| formula | space group | case | functional | remark | result |
|---|---|---|---|---|---|
| amorphous In-Ga-Zn-O (In:Ga:Zn = 4:1:1) | - | H atom (neighbours In at 1.75 Å (which has 4 O), In at 2.19 Å (3 O); nearest O at 2.45 and 2.54 Å) at an O vacancy holding one H (charge -1; as H on metal; the missing O was bonded to 4 In; nearest metals In at 1.6 Å, In at 2.0 Å, In at 2.3 Å, In at 2.7 Å and In at 3.8 Å) | HSE06 on r2SCAN geometries | such values missed their lab check, which had only other elements; a learned potential made the glass; it may ionize in a larger cell; metals trap two of the electrons, and in HSE06 such forms are almost never as stable as charge +1 | ²H C_Q 0.064 MHz; EFG tensor asymmetry 0.18 |
| polar Pca2_1 Hf₀.₅Zr₀.₅O₂(001) slab between the (110) faces of two molybdenum electrodes shorted together | - | thickness 8 cation planes, ordered alloy, bcc Mo electrodes strained onto the film, abrupt single-domain, P with respect to cubic fluorite, top interface with its first electrode layer replaced by Pt | RPBE on r2SCAN+rVV10 geometries | not checked against measurements; an electrode reconstructed; such voltages were far off in lab checks, mostly with the wrong sign | built-in bias from the top-minus-bottom electron barrier difference at zero electric displacement 0.92 V |
| N on O's site with added H near the interface of amorphous HfO2 on amorphous In3GaZn2O8 | - | 0.5 Å into the amorphous In3GaZn2O8 from interface 1 | r²SCAN | one site in one model; a metastable level in HSE06; the glass itself may hold the carrier; the passivant doesn't stay bonded at the defect; a nearby site is lower; a lower state of another sort isn't counted; includes a wider rearrangement of the stack; the same calculation in HSE06 missed its lab check | E_t − E_v (+5/+4), a-In₃GaZn₂O₈ 0.32 eV; E_t − E_v (+4/+3), a-In₃GaZn₂O₈ 1.01 eV |
| N2 O1 Si2 | Cmc2₁ | sinoite-type, c < b < a setting, (100)[001] shear, all other stress components relaxed | r²SCAN | - | elastic strain energy per atom at a shear strain of 34.1% 275.9 meV per atom; elastic strain energy per atom at a shear strain of 35% 287.0 meV per atom |
| thermal ALD of TaSi2 on Si-terminated TaSi2(10-12) from TaH3Cp2, then SiH4, then H2 | - | doses: 10 Pa for 2 s then 100 Pa for 10 s then 100 Pa for 10 s, with 5 s purges | a mean-field microkinetic model on r2SCAN+rVV10//rev-vdW-DF2 (worse than guessing on published processes) | this model missed its lab check; the model has no sink for the precursor's carbon, so any that stays limits growth; saturation is unsure, as dense layers rebuild the surface; no growth of TaSi2, with solid SiC favoured; that may be false, as this functional puts deposition too far uphill | net growth per cycle (GPC) of Si at 400 °C 0.00 atoms/nm²; net growth per cycle (GPC) of Ta at 400 °C 0.00 atoms/nm² |
| amorphous SiO₂ bearing 4.1 OH groups per square nanometer | - | C atom (in C6H16NSi; bonded to 3 H and C; one of 4 alike) of reacted SiH3(NiPr2) (split into C6H16NSi (on O) and H (on Si)), 0.69 nm⁻² coverage | PBEsol ΔSCF on r2SCAN+rVV10 geometries | not checked against measurements; one small patch, and a learned potential made the glass; the surface is metastable, as it has a lower form; other products may be lower | C 1s binding energy shift relative to C bonded to 3 H and C in gas-phase SiH₃(NiPr₂) -0.23 eV |
| N replacing O near the interface of SiO₂ on the polar Al₀.₂₅Ga₀.₇₅N surfaces | - | 5.6 Å into the amorphous SiO2 from interface 1, the metal face, (0001), of Al0.25Ga0.75N against SiO2, at a site bonded to 2 Si, Fermi level at the VBM of Al0.25Ga0.75N, against N2 molecules and O2 molecules | r²SCAN | one site in one model; not checked against measurements | ΔH_f (q = +1) 5.14 eV; ΔH_f (q = 0) 4.98 eV; ΔH_f (q = -1) 6.97 eV |
| Mo | Im-3m | cleavage through a sheet of Bi on Mo sites in the (100) plane, 2.52 Bi per nm² or 1 per 4 primitive cells of the plane, neutral cell, cut between atomic planes 1.58 Å apart | r²SCAN | not checked against measurements; r2SCAN probably overstates the clean faces' magnetism | change in unrelaxed cleavage energy per Bi atom with respect to the pristine crystal -3.96 eV; σ_max of the rigid traction–separation curve 33.7 GPa; change in peak cohesive stress (σ_max − σ_max,pure)/σ_max,pure -21.3 % |